Calculated properties

r²SCAN+rVV10 run on shorted capacitor of wurtzite Al0.67Sc0.33N (0001) on Pt(111) and under Nb-ended NbN(111), 8 cation planes thick, ordered alloy with zigzag chains of the rarer cation, fcc Pt and rock-salt NbN strained to fit the film, abrupt single-domain model, polarized toward the top interface, at the interface that the polarization points toward (remark: not checked against measurements; the top electrode is strained by up to 5.0%) finished: areal density of contacts from the film's Sc to the electrode's Nb = 10.9 per nm², shortest length of contacts from the film's Sc to the electrode's Nb = 3.05 Å, mean length of contacts from the film's Sc to the electrode's Nb = 3.11 Å